Simulation summary

Ni3Ru4, film with its surfaces parallel to the (100) planes, about 8 Å thick ({221} on the underlying cubic axes) / DFT (PBEsol) / a-axis length 2.622 angstrom / lattice parameter b 7.627 angstrom / average distance from each atom to its closest neighbor 2.466 angstrom / vertical height h between the lowest and highest atoms 7.622 angstrom
BiNa2Rb in Pmmn, orthorhombic, As_Bi defect, 25% As / HSE06 hybrid DFT / a-axis length 5.386 angstrom / lattice parameter b 7.207 angstrom / unit-cell parameter c 7.607 angstrom / average bond length at the dopant site (6 nearest neighbors) 3.040 angstrom / relative change in volume per atom -4.697 %
Mo3W2Ta2P7 in P3m1, trigonal, Fe_W defect (site 1 of 2), 1 in 8 / DFT (PBEsol) / a-axis length 3.227 angstrom / unit-cell parameter c 22.48 angstrom / average bond length at the dopant site (6 nearest neighbors) 2.382 angstrom / relative change in volume per atom -0.377 %
HfS3 in P21/m, monoclinic, Zr_Hf defect, 1 in 12 / r2SCAN+D3(BJ) / a-axis length 5.107 angstrom / lattice parameter b 3.598 angstrom / unit-cell parameter c 8.973 angstrom / average bond length at the dopant site (8 nearest neighbors) 2.635 angstrom / relative change in volume per atom 0.207 %
ZrHf2C2 in R-3m, rhombohedral / r2SCAN meta-GGA / a-axis length 3.308 angstrom / unit-cell parameter c 24.05 angstrom
Cu4Ag in P4/nmm, tetragonal, Co_Cu defect (site 3 of 4), 6.25% Co / DFT (PBEsol) / a-axis length 2.698 angstrom / unit-cell parameter c 17.02 angstrom / average bond length at the dopant site (12 nearest neighbors) 2.614 angstrom / relative change in volume per atom -0.370 %
Ga2Zn2Ca2Ba in R-3m, rhombohedral / r2SCAN meta-GGA / a-axis length 4.593 angstrom / unit-cell parameter c 30.85 angstrom / mass density 4.310 g/cc / average distance from each atom to its closest neighbor 2.893 angstrom / closest atom–atom distance 2.652 angstrom
TiAl3-type Pd3In in I4/mmm, Sc substituting for Pd (site 2 of 2), 1 in 24 / r2SCAN meta-GGA / a-axis length 4.082 angstrom / unit-cell parameter c 7.763 angstrom / average bond length at the dopant site (12 nearest neighbors) 2.842 angstrom / relative change in volume per atom 1.216 %
Pt3Ge2Si2 in P-1, triclinic / r2SCAN meta-GGA / a-axis length 3.794 angstrom / lattice parameter b 5.119 angstrom / unit-cell parameter c 6.419 angstrom
Al4AsSb3 in I-42m, Zn substituting for Al (site 1 of 2), 1 in 16 / r2SCAN meta-GGA / a-axis length 6.027 angstrom / unit-cell parameter c 24.32 angstrom / average bond length at the dopant site (4 nearest neighbors) 2.605 angstrom / relative change in volume per atom -0.289 %
Al2PdPtZr2 in P-6m2, hexagonal / r2SCAN meta-GGA / a-axis length 4.532 angstrom / unit-cell parameter c 5.810 angstrom
Bi3Ca9N2 in P-3m1, trigonal / r2SCAN meta-GGA / a-axis length 6.994 angstrom / unit-cell parameter c 8.579 angstrom